First-principles data

Ta₄NbC₅ (P6₃/mmc) was studied in r2SCAN, where its formation energy equals -0.7 eV per atom.

Within r2SCANh, NaCaMg4Cr4Si5O20(AsO4) (I-4c2) is found to have a formation energy of -2.8 eV per atom.

Within r2SCAN, Ta₂SnC (P6₃/mmc) is found to have a formation energy of -0.4 eV per atom.

Within r2SCAN, Li5MgNbN4 (Pmmn) is found to have a formation energy of -1.0 eV per atom.

Y2HfTa2Ge4 (P21) was studied in r2SCAN, where its formation energy equals -0.8 eV per atom.

Mn4ScN5 (Immm) was studied in r2SCAN, where its formation energy equals -0.9 eV per atom.

Within r2SCAN+rVV10, MgGa₂I₈ (C2/m) is found to have a formation energy of -0.7 eV per atom.

HfNiAl (P6̄2m) was studied in r2SCAN, where its formation energy equals -0.7 eV per atom.

Within HSEsol, LiGdCu8Mg2Si4Te4Se12 (Pm) is found to have a formation energy of -0.6 eV per atom.

Within r2SCAN, D022 VNi3 (I4/mmm) is found to have a formation energy of -0.2 eV per atom.

Within r2SCAN, Ta9Au2 (I4/mmm) is found to have a formation energy of 0.0 eV per atom.

La₃Y₃O₈(NO₃)₂ (P1̄) was studied in r2SCAN, where its formation energy equals -2.7 eV per atom.

NaSr₅Ca₂MnMo₇O₃₂ (P4̄) was studied in r2SCAN+rVV10, where its formation energy equals -2.6 eV per atom.

Zn₅Te₄Se (I4̄) was studied in HSEsol, where its formation energy equals -0.6 eV per atom.

Within r2SCAN, Ac₃O₃(BO₃) (Cmc2₁) is found to have a formation energy of -3.4 eV per atom.

PbSc4S3 (I4/mmm) was studied in r2SCAN+rVV10, where its formation energy equals -1.6 eV per atom.